According to optB88-vdW, the (111) face of Pt3Hg [Pm-3m] (6.9 Å film) (remark: doubtful: it includes the strain energy of another functional's geometry) has a surface formation energy of 1.2 J/m2. At the DFT-LDA level, the (110) face of tetragonal AGS (6.0 Å film) (remark: doubtful: it includes the strain energy of another functional's geometry) shows a surface formation energy of 0.6 J/m2.